With r2SCAN, we obtain for arsenic at an interstitial site in hafnon (HfSiO4) a shortest As–O bond length, q = +5 of 1.65 Å, a shortest As–O bond length, q = +3 of 1.74 Å, a shortest As–O bond length, q = +1 of 1.97 Å, a shortest As–O bond length, q = -1 of 2.03 Å, a shortest As–Si bond length, q = -3 of 2.20 Å and a shortest As–Si bond length, q = -5 of 2.17 Å. With HSE06, we obtain for As on O's site in Aurivillius-phase SrBi2Ta2O9 (Cmc21) (on the 8b site with 1 Ta neighbours at a mean 1.89 Å) (remark: this charge state isn't settled) a shortest As–O bond length, q = +7 of 1.67 Å, an off-center distance of the As dopant, charge state +7 of 1.67 Å, a shortest As–O bond length, q = +3 of 1.77 Å, an off-center distance of the As dopant, charge state +3 of 1.26 Å, a shortest As–Ta bond length, q = -1 of 2.50 Å and an off-center distance of the As dopant, charge state -1 of 0.75 Å.